TiN on nitride planes Al·Al·Al·Al·Al·Al·Al·Al·Al·Al on GaN at −1.3% strain, In in channel plane 2
functional: PBE
remark: planes in order from the GaN
sheet carrier concentration: 23.2 10¹²/cm²
minimum buckling height of the nitride planes: 0.59 Å
electron gas depth: 3.78 Å
intersubband energy separation ΔE: 0.950 eV

NbC on nitride planes Al·Al·Al·Al·Al·Al·Al·Al·Al·Al·Al·Al·Al on GaN at −2% strain, In in channel plane 5
functional: PBE
remark: planes in order from the GaN
sheet carrier concentration: 22.1 10¹²/cm²
average barrier height: 2.06 eV
minimum buckling height of the nitride planes: 0.60 Å
electron gas depth: 10.3 Å
intersubband energy separation ΔE: 0.958 eV